Within DFT-PBEsol, a Mn dopant on a Sc site in ScAl2Si2 (space group P-3m1) (11.1% Mn doping) is found to have a length of lattice vector a of 4.102 Å, a cell parameter along the c axis of 6.161 Å, an average distance from the dopant site to its 6 nearest neighbors of 2.694 Å and a relative change in mean atomic volume of -0.837 %. Within DFT-r2SCAN, Zn substituting for Pt in Pt2NiAl3 (space group P-4m2) (1 in 8) is found to have a density of states within about 0.4 eV of the Fermi energy of 0.495 states/eV per atom. Within DFT-r2SCAN, PtAg7 (space group Fm-3m) is found to have a density of states within about 0.4 eV of the Fermi energy of 0.231 states/eV per atom. Within DFT-HSE06, a Hf dopant on a Ta site in Ta2CoAl3 (space group R-3m) (1 of 8 replaced) is found to have a density of states within about 0.4 eV of the Fermi energy of 0.496 states/eV per atom. A sheet of ordered MgBr0.5I1.5 (space group Pm) (2-layer slab) was studied in r2SCAN+rVV10, where its me* equals 0.42 m₀. Within HSE06+D3(BJ), Al substituting for W (next to 3 S and 3 Te) in Ta2W2S7Te (space group P3m1) (1 in 8) (remark: doubtful: the cells may differ in a second way, such as a distortion that only some of them made, so their differences needn't come from the stated change) is found to have a density of states within about 0.4 eV of the Fermi energy of 0.322 states/eV per atom. Within DFT-PBEsol, Cd2Zn3S4Se (space group Imm2) is found to have an average volume per atom of 21.9 Å³/atom. Within DFT-r2SCAN, a Sc dopant on a Ti site in MgLu2TiO6 (space group P21/c) (1 of 4 replaced) is found to have a length of lattice vector a of 5.233 Å, a b-axis lattice constant of 5.568 Å, a cell parameter along the c axis of 9.188 Å, an average distance from the dopant site to its 6 nearest neighbors of 2.069 Å and a relative change in mean atomic volume of 1.417 %. Within DFT-HSE06, Zn2HgIn3P3S3 (space group Cm) is found to have an E_form of -0.49 eV per atom. Within DFT-r2SCAN, a (11-20)-oriented surface of B5P2AsSb2 (space group R3m) (film thickness 5.2 Å) is found to have an average nearest-neighbor distance ⟨dNN⟩ of 1.995 Å, a z_max − z_min of the slab's atomic positions of 4.299 Å and a shortest interatomic distance of 1.859 Å. An Ag dopant on a Rh site (next to 4 Ni and 8 Rh) in Rh3Ni2 (space group I4/mmm) (1 of 15 replaced) was studied in DFT-r2SCAN, where its density of states within about 0.4 eV of the Fermi energy equals 1.574 states/eV per atom. Within N12-SX, a neutral S vacancy defect (site 3 of 3) in MgPb4S5 (space group Immm) (30 atoms per supercell) is found to have a calculated largest gap near EF of 1.019 eV and a calculated electronic gap between occupied and empty levels of 1.019 eV. ordered Mg0.4Cd0.2Zn0.4Se (space group R3m) was studied in DFT-r2SCAN, where its calculated Eg equals 1.71 eV. Within DFT (LDA), RbK2Br3 (space group P1) is found to have an E_form of -2.08 eV per atom. Within DFT (LDA), a sheet of SiSbSe3 is found to have an ionization potential (IP) of 5.45 eV. A neutral Sr-on-Ca antisite (site 3 of 3) in SrCa5Ag6 (space group P2/m) (24-atom cell, from the pure elements) was studied in BEEF-vdW (remark: doubtful: it includes the strain energy of another functional's geometry), where its E_f equals 0.24 eV. Within DFT-PBEsol, Mg substituting for Ni in Cu2NiAsS4 (space group I-42m) (1 in 4) is found to have a length of lattice vector a of 5.278 Å, a cell parameter along the c axis of 10.29 Å, an average distance from the dopant site to its 4 nearest neighbors of 2.442 Å and a relative change in mean atomic volume of 2.840 %. Within TASK, a Pb dopant on a Mg site in akimotoite (MgSiO3) (1 of 8 replaced) is found to have a calculated largest gap near EF of 6.188 eV and a calculated electronic gap between occupied and empty levels of 6.188 eV. As measured, undoped MgSiO3 (enstatite, Pbca) has a band gap of 8.8 eV (300 K, normal-incidence specular reflectance). Within PET-MAD-S 1.6 (machine-learned potential), CsKZn2P2 (space group C2/m) is found to have an average volume per atom of 26.0 Å³/atom. Mg2VRh5B2 (space group P4/mbm) was studied in r2SCAN+rVV10, where its density of states within about 0.4 eV of the Fermi energy equals 0.327 states/eV per atom, its spin polarization near EF equals 31.26 % and its maximum local spin moment equals 0.664 Bohr magnetons. Within HISS, Sn5S6 (space group C2/m) is found to have a calculated Eg of 0.99 eV. A Hf dopant on a Ti site in TiNb2Ga4 (space group I4/mmm) (1 of 4 replaced) was studied in DFT-r2SCAN, where its substitution energy E_sub equals -0.55 eV. Within DFT-r2SCAN, Ca3Ga2Ge4 (space group C2/m) is found to have an E_form of -0.55 eV per atom. Within mBJ, a Bi dopant on a Se site in ordered Cd0.75Hg0.25Se0.5Te0.5 (space group Cmm2) (1 of 8 replaced) is found to have a calculated largest gap near EF of 0.600 eV and a calculated electronic gap between occupied and empty levels of 0.000 eV. Within EAM (force field), Zr2TiAl3 (space group P63/mmc) is found to have a GH of 26.97 GPa, a Young's modulus (Voigt–Reuss–Hill average) of 74.55 GPa, an elastic modulus C11 of 146.6 GPa, an elastic modulus C12 of 87.24 GPa, an elastic modulus C13 of 83.92 GPa and an elastic modulus C33 of 144.6 GPa. A (0001)-oriented surface of Ru4Rh3 (space group P63/m) (film thickness 10.7 Å) was studied in MS-B86bl, where its work function equals 5.02 eV. Within PET-MAD-S 1.6 (machine-learned potential), BaZnSn2 (space group Cmcm) is found to have an E_form of -0.56 eV per atom. Within PET-OMat-S (machine-learned potential), a Ga dopant on a Ge site in GeO2 (space group Pnma) (1 of 8 replaced) is found to have a substitution energy E_sub of 1.39 eV. Within DFT-PBEsol, the (101) surface of Ca4PtAu (space group P4/mmm) (4.0 Å film) is found to have a density of states within about 0.2 eV of the Fermi energy of 0.733 states/eV per atom. Within PET-OMat-S (machine-learned potential), TaSi (space group P213) is found to have an average volume per atom of 16.0 Å³/atom. A neutral Y-on-Zn antisite defect in Y8IrZn2 (space group P-1) (pure-element reservoirs, 33-atom supercell) was studied in DFT-HSE06 (remark: doubtful: it includes the strain energy of another functional's geometry), where its E_f equals 2.07 eV. Within DFT-r2SCAN, the (110) surface of WMoPt4 (space group P4/mmm) (3.9 Å film) is found to have a density of states within about 0.2 eV of the Fermi energy of 1.049 states/eV per atom.